missing oxygen atom in the amorphous InGaZnO4 network, 168-atom supercell, sample 1, E_F at the CBM, referenced to ½O2 by HISS (remark: a learned potential made the glass; not checked against measurements; the highest saddle's energy is only estimated) → lowest formation energy plus long-range migration barrier (charge +2) 4.72 eV